| formula | symmetry | case | method | remark | result |
|---|---|---|---|---|---|
| rhombohedral Cu3KNa2P2 | R-3m | Sr_{Na} defect, 1 in 8 | HSE06 | - | computed widest gap near the Fermi level 1.288 eV; computed gap between filled and empty levels 0.000 eV |
| tetragonal CuIn3Sr | I4mm | - | r²SCAN | - | density of states within about 0.2 eV of the Fermi level 0.362 states/eV per atom |
| tetragonal AgBiSr | P4/nmm | (001) slab, 22.5 Å film | PBEsol | - | computed band gap 0.0 eV |
| orthorhombic BrCs2Hg | Cmcm | - | PET-MAD-S 1.6 (machine-learned potential) | - | shear modulus (Hill average) 4.91 GPa; Young's modulus (Hill average) 12.23 GPa; Poisson's ratio (Hill average) 0.245; longitudinal speed of sound in a polycrystal 1.805 km/s; transverse speed of sound in a polycrystal 1.049 km/s; elastic Debye temperature 93.54 K |
| C15 NbCr2 | Fd-3m | V substituting for Cr, 1 in 16 | vdW-DF-cx | - | density of states within about 0.4 eV of the Fermi level 1.071 states/eV per atom |
| cubic AsCoTe | P213 | (001) slab, 14.8 Å film | r²SCAN | - | electron affinity 4.6 eV |
| orthorhombic Ni5Ru | Pmmn | (010) slab, 11.2 Å film | PBEsol+DMFT | - | computed band gap 0.0 eV |
| Cu4ZrS4 | I-42m | - | LDA | - | hole mass (harmonic mean over directions) 1.500 m_e |
| RbBaHgBi | F-43m | (110) surface, 8.9 Å film | PBEsol | - | surface energy 0.3 J/m² |
| Ag2PdF4 | - | (010) film, about 9 Å thick (on the ordered crystal's own axes) | HSE06 | - | computed smallest direct gap 3.338 eV |
| tetragonal zircon bismuth vanadate | I41/amd | Hf_{V} defect, 25% Hf | vdW-DF2 | doubtful | net spin moment of the cell 0.329 μB; largest spin moment on one atom 0.040 μB |
| MoVS3Te | P3m1 | Cr substituting for Mo (3-fold site), 1 in 6 | rVV10 | - | lattice constant a 3.306 Å; lattice constant c 25.21 Å; mean distance from the doped site to its 3 nearest neighbours 2.342 Å; change in volume per atom -0.704 % |
| hexagonal PdSrTe | P-6m2 | - | HSE06 | doubtful | computed band gap 0.3 eV |
| SnSiTe3 | P-1 | In substituting for Sn, 1 in 6 | r2SCAN+SOC | doubtful: it includes the strain energy of another functional's geometry | substitution energy 0.0 eV |
| rhombohedral PtTeY2 | R3m | (11-20) slab, 8.3 Å film | HSE06 | - | computed band gap 0.0 eV |
| monoclinic SeTeZn2 | Cm | (010) slab, 4.1 Å film | MACE-MPA-0+D3(BJ) (machine-learned potential) | - | surface energy 0.4 J/m² |
| tetragonal Si4VW | P4/mmm | - | PET-MAD-S 1.6 (machine-learned potential) | - | elastic constant C44 224.1 GPa; Poisson's ratio (Hill average) 0.152; longitudinal speed of sound in a polycrystal 7.659 km/s; transverse speed of sound in a polycrystal 4.904 km/s; elastic Debye temperature 685.1 K |
| monoclinic As2OSe2 | C2/m | - | r2SCAN+D3(BJ) | - | volume 21 Å³ per atom |
| orthorhombic CdCu2Se4Si | Aem2 | - | LDA | - | density of states within about 0.4 eV of the Fermi level 0.264 states/eV per atom |
| tetragonal CaCu4Zn2 | I4/mmm | - | PET-OMAD-S (machine-learned potential) | - | volume 14 Å³ per atom |
| tetragonal Al3Co3CuRu | P4mm | Ga_{Al} defect (next to 8 Al, 4 Co, 1 Cu and 1 Ru), 1 in 12 | SCAN+rVV10 | - | density of states within about 0.4 eV of the Fermi level 0.554 states/eV per atom; spin polarisation near the Fermi level -36.82 %; net spin moment of the cell 17.22 μB; largest spin moment on one atom 1.917 μB |
| cubic In7Pd3 | Im-3m | Hf_{In} defect (7-fold site), 1 in 28 | HSE06 | - | density of states within about 0.4 eV of the Fermi level 0.210 states/eV per atom |
| Pd2In3 | - | (100) film, about 11 Å thick, with Tl for the outermost In | r²SCAN | - | work function 4.2 eV |
| triclinic La2O9W2 | - | Ta_{La} defect (site 1 of 2), 1 in 4 | HSE06 | - | computed widest gap near the Fermi level 3.954 eV; computed gap between filled and empty levels 0.611 eV |
| hexagonal AsC2Hf4Se | P-6m2 | (11-20) slab, 8.5 Å film | r2SCAN+SOC | doubtful: it includes the strain energy of another functional's geometry | surface energy 2.2 J/m² |
| rhombohedral Li2Na2P2Sr | R-3m | Ni_{Li} defect, 1 in 14 | PBEsol | - | net spin moment of the cell 1 μB; largest spin moment on one atom 0.542 μB |
| Hf3Ti3GeSi2 | P-62m | - | PET-MAD-S 1.6 (machine-learned potential) | - | lowest optical phonon at the zone centre (negative if imaginary) 100.8 cm⁻¹ |
| orthorhombic Co3Cu6TiZr2 | Fmmm | - | LDA | doubtful: it includes the strain energy of another functional's geometry | formation energy -0.2 eV per atom |
| cubic uranium dioxide (UO2) | Fm-3m | neutral V_{O} defect, 24-atom cell | PBEsol | - | mean outward shift of the defect site's first shell of neighbours 0.025 Å; largest shift of a host atom 0.080 Å |
| hexagonal gadolinium oxide | P-3m1 | Bi_{Gd} defect, 1 in 12 | PBEsol | - | lattice constant a 3.712 Å; lattice constant c 5.861 Å; mean distance from the doped site to its 7 nearest neighbours 2.474 Å; change in volume per atom 0.967 % |
| trigonal Ta3V8Zr | P3m1 | neutral Vac_{V} defect (site 3 of 4), 36-atom cell | PBEsol | - | density of states within about 0.4 eV of the Fermi level 1.120 states/eV per atom |
| Co2Fe2Pd | - | thin (101)-oriented layer, about 11 Å thick (on the ordered crystal's own axes) | PBEsol | - | density of states within about 0.2 eV of the Fermi level 0.858 states/eV per atom; spin polarisation near the Fermi level -50.62 %; largest spin moment on one atom 2.991 μB |